We ran DFT (r2SCAN) on BaZn2B3As2N3 in P321 and found that its heat of formation is -1.02 eV per atom.

When MgReB4 in No. 55 is calculated with DFT (r2SCAN), the mean atomic volume is 9.6 Å^3/atom.

When LaNiAl in Pnma is calculated with DFT (r2SCAN), the D_calc is 6.24 g/cm3, the decomposition energy ΔE_d (compound minus competing phases) is 29 meV per atom, the cohesion energy is 4.56 eV per atom and the Fermi-level density of states is 0.30 per eV per atom.

We ran r²SCAN+rVV10 on MgInAlSnSb4 in No. 16 and found that its heat of formation is -0.19 eV per atom.

When orthorhombic perovskite gadolinium orthogallate is calculated with HSE06, on the structure from r²SCAN, of the electrons alone, at long wavelengths, the optical birefringence is 0.027 and the RI is 2.043.

We ran DFT (r2SCAN) on In3GaO6 (21-34) in No. 148 and found that its surface energy per unit area is 1.31 J m-2.

When NaSnP in No. 160 is calculated with HSE06+D3, the heat of formation is -0.36 eV per atom.

When Sr3Ca2V3O13 (010) in No. 11 (on: anion) is calculated with r²SCAN+U, the H adsorption energy at an anion site is -2.82 eV.